FeSmC2 (Amm2) by DFT-r2SCAN -> maximum sphere-projected spin moment ms without 4f moments 1.89 Bohr magnetons
MnDyB4 (Pbam) by DFT-r2SCAN -> maximum sphere-projected spin moment ms without 4f moments 2.20 Bohr magnetons